With B3LYP-D4/C-PCM with no outer waters, we obtain for [Hg(C2H3O2)(OH)(H2O)2] in water (distorted seesaw, singlet, ligand bound by 1 carboxyl O; ligand, in any protonation state: acetate) a harmonic frequency of the highest-energy normal mode of 3845 cm⁻¹.
With B3LYP-D4/C-PCM with no outer waters, we obtain for [Mo(C6H4O2)(H2O)4]⁺(aq) (octahedral, quartet, ligand bound by 2 phenolic O; ligand, in any protonation state: catecholate) (remark: a structure keeps a stray imaginary mode) a harmonic frequency of the highest-energy normal mode of 3807 cm⁻¹.
Calculations on aqueous-phase [Ag(C2H3O2)(OH)]− (linear, singlet, ligand bound by 1 carboxyl O; ligand, in any protonation state: acetate) with B3LYP-D4/C-PCM with no outer waters yield a harmonic frequency of the highest-energy normal mode of 3800 cm⁻¹.
With B3LYP-D4/C-PCM with no outer waters, we obtain for [PtCl(OH)3]²⁻(aq) (square planar, singlet) a harmonic frequency of the highest-energy normal mode of 3786 cm⁻¹.
Calculations on the aqueous [Zn(C10H8N2)(H2O)4]²⁺ ion (octahedral, singlet, ligand bound by 2 ring N; ligand, in any protonation state: 2,2′-bipyridine) with B3LYP-D4/C-PCM with no outer waters yield a harmonic frequency of the highest-energy normal mode of 3829 cm⁻¹.
Calculations on aqueous [MoO(SO4)(OH)(H2O)3] (distorted octahedral, doublet, ligand bound by 1 sulfuryl O; ligand, in any protonation state: sulfate) with B3LYP-D4/C-PCM with no outer waters yield a harmonic frequency of the highest-energy normal mode of 3798 cm⁻¹.
Calculations on [Pd(C5H7O2)(OH)(H2O)] in water (square planar, singlet, ligand bound by 2 carbonyl O; ligand, in any protonation state: acetylacetonate) with B3LYP-D4/C-PCM with no outer waters yield a harmonic frequency of the highest-energy normal mode of 3799 cm⁻¹.
With B3LYP-D4/C-PCM with no outer waters, we obtain for [Ce(C6H6O7)(H2O)6]⁺(aq) (capped square antiprismatic, doublet, ligand bound by 1 alcohol OH and 2 carboxyl O, protonated at carboxyl O and coordinated alcohol O; ligand, in any protonation state: citrate) a harmonic frequency of the highest-energy normal mode of 3839 cm⁻¹.
Calculations on aqueous [Fe(C5H8NO4)(OH)(H2O)3]⁺ (octahedral, sextet, ligand bound by 1 amine N and 1 carboxyl O, protonated at carboxyl O; ligand, in any protonation state: L-glutamate) with B3LYP-D4/C-PCM with no outer waters yield a harmonic frequency of the highest-energy normal mode of 3817 cm⁻¹.
Calculations on the aqueous [Ru(C2H8N2)2(H2O)2]²⁺ ion (octahedral, singlet, ligand bound by 4 amine N; ligand, in any protonation state: ethylenediamine) with B3LYP-D4/C-PCM with no outer waters yield a harmonic frequency of the highest-energy normal mode of 3822 cm⁻¹.
With B3LYP-D4/C-PCM with no outer waters, we obtain for aqueous [Zn(C5H7NO4)(H2O)3] (trigonal bipyramidal, singlet, ligand bound by 1 amine N and 1 carboxyl O; ligand, in any protonation state: L-glutamate) a harmonic frequency of the highest-energy normal mode of 3824 cm⁻¹.
Calculations on [AsO3(C2H4NO2)]²⁻(aq) (distorted tetrahedral, singlet, ligand bound by 1 amine N; ligand, in any protonation state: glycinate) with B3LYP-D4/C-PCM with no outer waters yield a harmonic frequency of the highest-energy normal mode of 3497 cm⁻¹.
Calculations on [Ce(SO4)(OH)(H2O)7]⁺(aq) (tricapped trigonal prismatic, singlet, ligand bound by 1 sulfuryl O; ligand, in any protonation state: sulfate) with B3LYP-D4/C-PCM with no outer waters yield a harmonic frequency of the highest-energy normal mode of 3839 cm⁻¹.
With B3LYP-D4/C-PCM with no outer waters, we obtain for [Ge(C7H4O3)(OH)4]²⁻(aq) (octahedral, singlet, ligand bound by 1 carboxyl O and 1 phenolic O; ligand, in any protonation state: salicylate) a harmonic frequency of the highest-energy normal mode of 3811 cm⁻¹.
With B3LYP-D4/C-PCM with no outer waters, we obtain for [Fe(C5H7O2)(OH)(H2O)2] in water (distorted trigonal bipyramidal, quintet, ligand bound by 2 carbonyl O; ligand, in any protonation state: acetylacetonate) a harmonic frequency of the highest-energy normal mode of 3837 cm⁻¹.